[r2SCAN on HSE06 geometries] HfO2 in Pca21, Sr on Hf's site, charge -1, spin 1/2, about C1 symmetry (remark: this charge is never the stable one; the electron may be partly the host's own): net unpaired spin on all hafnium atoms combined = -0.02 electrons, net unpaired spin on all oxygen atoms combined = 1.00 electrons, net unpaired spin on all strontium atoms combined = 0.02 electrons